DFT-PBEsol run on O3 Sc2 in R3̄c, No. 167 finished: theoretical minimum direct band gap = 4.265 eV; vs measured: O3 Sc2 (Ia-3): band gap = 5.9 eV (single crystal)
DFT-PBE run on Al6 N5 P1 in Cm, No. 8, point defect V(Al)[0] (site 2 of 6), 36 atoms per supercell finished: total spin moment ms of the cell = 0.999 Bohr magnetons, maximum atom-resolved spin moment = 0.396 Bohr magnetons
PW91 run on Cd3 Se2 Te2 Zn1 in Cm, No. 8, (010) surface, slab thickness = 11.1 Å finished: theoretical minimum direct band gap = 1.282 eV
DFT-PBEsol run on Co1 Ru1 Si4 in C2/m, No. 12, (110) surface, slab thickness = 3.6 Å finished: theoretical band-gap energy = 0.00 eV
DFT-r2SCAN run on Ge2Si7C3 in Cm, neutral C vacancy (site 2 of 3), 36-atom cell finished: mean radial shift ⟨Δr⟩ of the defect's first neighbours (negative if inward) = -0.081 angstrom, displacement d_max of the most displaced host atom = 0.454 angstrom
SevenNet-l3i5+D3(BJ) (machine-learned potential) run on Br6 Mg1 Sn2 in P3̄1m, No. 162, point defect V(Br)[0], relative to the pure elements, supercell of 27 atoms finished: formation enthalpy = 2.17 eV
DFT-PBE run on GaAlSb2 in Cm, (010) surface, 11.2 Å film finished: surface energy σ = 0.30 J m⁻²
DFT-PBEsol run on Al5 As2 P3 in R3m, No. 160, (112̄0) surface, slab thickness = 7.9 Å finished: average nearest-neighbor distance ⟨dNN⟩ = 2.358 angstrom, geometric slab thickness excluding atomic radii = 6.586 angstrom, shortest interatomic distance d_min = 2.324 angstrom
PBE+D3(BJ) run on 3R-Nb₂CS₂, sheet, 1 monolayer finished: average DOS within approximately ±0.2 eV of the Fermi level = 0.290 states/eV per atom
DFT-r2SCAN run on As1 Nb1 P1 Ta1 in Pc, No. 7 finished: E_form = -0.87 eV atom⁻¹
HSE06@PBE run on 2H-LiNbS₂ in P6₃/mmc, No. 194, (112̄0) surface, slab thickness = 8.4 Å finished: E_vac − E_VBM = 4.17 eV
SevenNet-0 (machine-learned potential) run on Ge1 N4 Si1 Sn2 in Pma2, No. 28 finished: V/N = 13.8 A^3/atom
PBE0@PBE run on Al1 B2 Ga1 N4 in P3m1, No. 156, (112̄0) surface, slab thickness = 4.3 Å finished: theoretical minimum direct band gap = 3.591 eV
PBE+D3 run on Al3 As4 Ga1 in P4̄3m, No. 215 finished: V/N = 23.2 A^3/atom
WC run on Pb2 S1 Se1 in P4/mmm, No. 123 finished: theoretical ε(lowest unoccupied) − ε(highest occupied) = 0.064 eV
DFT-PBE run on matlockite-type BaFCl in P4/nmm, (100) surface, 10.9 Å film finished: EA = 1.15 eV
DFT (LDA) run on Mo1 N4 Ta2 W1 in P6̄m2, No. 187, point defect V(W)[0], 32 atoms per supercell finished: average DOS within approximately ±0.4 eV of the Fermi level = 0.368 states/eV per atom
DFT-PBE run on As1 Au1 Cl1 In1 in Pmn2₁, No. 31, (100) surface, slab thickness = 6.1 Å finished: EA = 5.74 eV
DFT (LDA) run on Hf5 S6 Se4 in P3m1, No. 156, point defect Bi(Hf) (site 4 of 5), 1/15 substitution finished: theoretical ε(lowest unoccupied) − ε(highest occupied) = 0.000 eV
DFT-PBE run on TaNb in Pm-3m finished: V/N = 18.2 A^3/atom
DFT-PBEsol run on Hg1 Te2 Zn1 in P3m1, No. 156, (112̄0) surface, slab thickness = 6.8 Å finished: EA = 3.95 eV
r2SCAN+D3(BJ) run on 4H-Ge, (101̄0) surface, H-terminated 3.5 Å slab finished: theoretical band-gap energy = 1.90 eV
DFT-PBE run on Ge4 Pb1 Si1 Ta2 in P4̄2m, No. 111 finished: E_form = 0.66 eV atom⁻¹
r2SCAN+rVV10 run on ThCr2Si2-type LaPd₂As₂, point defect V(Pd)[0], 25 atoms per supercell finished: average DOS within approximately ±0.4 eV of the Fermi level = 0.342 states/eV per atom
DFT-PBEsol run on B2 N1 P1 in P3m1, No. 156, (112̄0) surface, slab thickness = 8.6 Å finished: E_vac − E_VBM = 4.72 eV
DFT-PBE run on Hf2 Ni1 Ru1 in Fm3̄m, No. 225, (110) surface, slab thickness = 11.4 Å (remark: doubtful) finished: average DOS within approximately ±0.2 eV of the Fermi level = 0.739 states/eV per atom
PBE+D3(BJ) run on BiGaTa2Se8 in P2 finished: average interlayer spacing = 5.864 angstrom
MACE-MPA-0 (machine-learned potential) run on Al4 Ba1 Ga4 Sr1 in C2/m, No. 12 finished: bulk modulus B = 51 GPa
DFT-PBE run on Al6 As4 P1 Sb1 in Cm, No. 8 finished: theoretical minimum direct band gap = 1.413 eV
DFT-r2SCAN run on Li1 O3 Os1 in R3̄c, No. 167, point defect Bi(Os), 1/8 substitution finished: average DOS within approximately ±0.4 eV of the Fermi level = 0.516 states/eV per atom
DFT-PBEsol run on Al1 As1 Ga2 P2 in Cm, No. 8, (010) surface, slab thickness = 7.8 Å finished: EA = 4.27 eV
PET-OMAD-S (machine-learned potential) run on In4P3As in R3m, Al substituting for In (site 4 of 4), 1 in 16 finished: substitutional energy = -0.56 eV